First-principles data

We ran SevenNet-l3i5+D3(BJ) (machine-learned potential) on Ba$_{3}$B$_{2}$As$_{4}$ (P2$_{1}$2$_{1}$2$_{1}$, No. 19) (+1% isotropic strain within the (010) plane) and found that its volume per atom is 31.0 Å^3/atom.

We ran DFT-LDA on Ta2TiW2C5 (C2/m) and found that its volume per atom is 10.3 Å^3/atom.